Computed values

Formula, Space group, Case, Method, Remark, Result
La2Pt6Zn(0001) surface, P-3m1, 18.2 Å thin film, HSE06, -, density of states within about 0.2 eV of the Fermi level 0.189 states/eV per atom
C2Hf2Zr, R-3m, "point defect Sc_Zr, 1-in-7 replacement", r2SCAN, -, lattice constant a 3.307 Å; lattice constant c 24.08 Å; mean distance from the doped site to its 6 nearest neighbours 2.395 Å; change in volume per atom 0.076 %
CdO, Pm-3n, "neutral point defect V_O, 24-site supercell, μ_Cd at the Cd-rich limit", revTPSS, -, defect formation energy 0.73 eV
orthorhombic CuLa2O4, -, "point defect Cr_Cu, 1-in-4 replacement", PBEsol, -, density of states within about 0.4 eV of the Fermi level 0.128 states/eV per atom; spin polarisation near the Fermi level 31.91 %; net spin moment of the cell 3.008 μB; largest spin moment on one atom 2.326 μB
Cl5NiRb2, I4mm, "point defect Ba_Rb, 1-in-8 replacement", r2SCAN, -, lattice constant a 7.101 Å; lattice constant c 9.331 Å; mean distance from the doped site to its 10 nearest neighbours 3.302 Å; change in volume per atom -0.435 %
AgPt4(101) surface, I4/m, 9.9 Å thin film, PBEsol, -, work function 5.27 eV
ordered Hf0.5Zr0.5SnS4, C2/m, "neutral point defect V_S (next to 1 Hf, 1 Sn and 1 Zr), cell size N_atoms = 24", r2SCAN, -, mean outward shift of the defect site's first shell of neighbours 0.148 Å; largest shift of a host atom 0.487 Å
antifluorite Mg2Si, -, "point defect Nb_Mg, 3.85% Nb-doped", mTASK, doubtful, net spin moment of the cell 3 μB
CuMo5Nb6(001) surface, Immm, 20.2 Å thin film, PBEsol, -, work function 4.81 eV
S2SnSr, P2_1/m, -, GW (G₀W₀@r2SCAN), -, calculated smallest direct gap 0.980 eV
Sc2Fe3Al, P63/mmc, "(10-10) surface, 8.6 Å film", r2SCAN, -, density of states within about 0.2 eV of the Fermi level 0.833 states/eV per atom; spin polarisation near the Fermi level -25.53 %; largest spin moment on one atom 2.844 μB
Pt2NiCuAl2, R3m, -, vdW-DF2, -, density of states within about 0.4 eV of the Fermi level 0.528 states/eV per atom